First-principles data

ZrPtSn (No. 189) by PBEsol+SOC (remark: doubtful: it includes the strain energy of another functional's geometry) → ΔEf -0.8 eV per atom
Y3PdNiCuAl3 (No. 174) by optB86b-vdW → ΔEf -0.7 eV per atom
GeSSe (No. 24) by HSE → ΔEf -0.3 eV per atom
BaSrPdSi (R3m) by r²SCAN → ΔEf -0.6 eV per atom